Calculated properties

Compound	Symmetry	Case	Theory	Remark	Principal ²⁷Al hyperfine value (smallest in size) [MHz]	Principal ²⁷Al hyperfine value (middle in size) [MHz]	Principal ²⁷Al hyperfine value (largest in size) [MHz]
wurtzite AlN	P63mc	Ga on Al's site next to Ge on Al's site, charge 0, spin 1/2, about Cs symmetry, nucleus: Al with 4 N at 1.86 to 1.90 Å, 3.16 Å from the atom with the most spin, mean of 2 alike	DFT-HSE06	this charge is never the stable one; rough, as it's sensitive to the k-mesh; the isotropic part lacks core polarization	11.7	12.2	16.1
corundum (Al2O3)	-	carbon substitutional on aluminum neighboring a chlorine substitutional on oxygen, charge +1, spin 1/2, about C1 symmetry, nucleus: Al with 6 O at 1.81 to 2.04 Å, 3.03 Å from the atom with the most spin	DFT-HSE06	the isotropic part lacks core polarization	16.8	17.0	22.2